Calculated properties

At the GGA-PBEsol level, Zn₂Au₄Ce(1 0 0) (I4/mmm) (film thickness 3.5 Å) shows a surface energy of 1.41 J/m2.

According to HSE, the (010) surface of monoclinic ordered GeS<sub>0.4</sub>Se<sub>0.4</sub>Te<sub>0.2</sub> (Cm) (film thickness 3.9 Å) has a theoretical smallest direct gap of 1.540 eV.

At the HSE12 level, the (10-10) surface of trigonal KFeMo<sub>2</sub>O<sub>8</sub> (P-3m1) (film thickness 14.8 Å) shows an ionization potential of 6.76 eV.

According to PBEsol+DMFT, the (110) surface of cubic FeRhPdZn (F-43m) (film thickness 4.2 Å) has a largest lasting moment of a d shell in the paramagnet of 2.970 μB and a largest instantaneous moment of a d shell of 3.077 μB.